Task: estimate the PBE0-D3(BJ) result for gaseous As(NiPr2)3.
Answer: R(As-N), central atom-ligand 1.854 angstrom, IAO atomic charge at the As center 0.86 e and Q_Bader of the central As 1.51 e

Q: What does PBE0-D3(BJ)//ωB97X-D3(BJ) give for the gas-phase dissociative electron attachment e⁻ + c-C4HF7 → c-C4F7⁻ + H (parent molecule: heptafluorocyclobutane) (remark: not checked against measurements)?
A: The thermochemical threshold at 0 K is 1.03 eV.